First-principles data

| Formula | Space group | Case | Functional | N(E) within ~0.2 eV of EF [states/eV per atom] |
|---|---|---|---|---|
| WGe2 (101) | I4/mmm, no. 139 | 15.3 Å slab | r²SCAN+SOC | 0.376 |